1. Hf₂OCl₅ (space group I4/mmm, No. 139): WC electronic DOS in a window of about ±0.2 eV centered on the Fermi energy 0.298 states/eV per atom
2. TiMo₂Si₂C₅ (space group P3m1, No. 156): GGA-PBEsol electronic DOS in a window of about ±0.2 eV centered on the Fermi energy 0.560 states/eV per atom
3. MoLaN₂ (space group R3̄m, No. 166): r2SCAN meta-GGA electronic DOS in a window of about ±0.2 eV centered on the Fermi energy 0.555 states/eV per atom, ⟨vF⟩ 3.326 10⁵ m/s
4. PtNi₅Si₃ (space group Amm2, No. 38): HSE06 hybrid DFT electronic DOS in a window of about ±0.2 eV centered on the Fermi energy 0.168 states/eV per atom